DFT results

In3ZnCo2Sc3 (P-6, No. 174) | r2SCAN, with independent particles | film's extinction coefficient k at 248 nm 2.41 | film's refractive index n at 248 nm 1.87
HgNiLa (Cmcm, No. 63) | r2SCAN, with independent particles | film's extinction coefficient k at 248 nm 2.12 | film's refractive index n at 248 nm 1.16
Os2Ni5 (C2/c, No. 15) | r2SCAN, with independent particles | film's extinction coefficient k at 248 nm 2.67 | film's refractive index n at 248 nm 1.15
K2NiF4-type Ba2RuO4 (I4/mmm) | r2SCAN, with independent particles | film's extinction coefficient k at 248 nm 0.52 | film's refractive index n at 248 nm 2.38
iron metagermanate clinopyroxene (C2/c, No. 15) | r2SCAN+U with the gap of HSE06, with independent particles | film's extinction coefficient k at 248 nm 0.27 | film's refractive index n at 248 nm 2.23
Bi5Ru2O12 (C2/m) | r2SCAN with the gap of HSE06, with independent particles | film's extinction coefficient k at 248 nm 0.92 | film's refractive index n at 248 nm 2.78
Cu15Si4 (I-43d, No. 220) | r2SCAN, with independent particles | film's extinction coefficient k at 248 nm 1.95 | film's refractive index n at 248 nm 1.59
Sn6CsTe8 (P-3, No. 147) | r2SCAN+rVV10, with independent particles | film's extinction coefficient k at 248 nm 2.68 | film's refractive index n at 248 nm 1.33
VSbO5 (C2/c, No. 15) | r2SCAN+U with the gap of HSE06, with independent particles | film's extinction coefficient k at 248 nm 0.62 | film's refractive index n at 248 nm 2.52
LuAl3C3 (P63/mmc) | r2SCAN with the gap of HSE06, with independent particles | film's extinction coefficient k at 248 nm 1.33 | film's refractive index n at 248 nm 2.87
CrPb3O6 (Cmc21, No. 36) | r2SCAN+U with the gap of HSE06, with independent particles | film's extinction coefficient k at 248 nm 0.81 | film's refractive index n at 248 nm 2.36
IrHfBa2O6 (Fm-3m, No. 225) | r2SCAN, with independent particles | film's extinction coefficient k at 248 nm 0.69 | film's refractive index n at 248 nm 2.82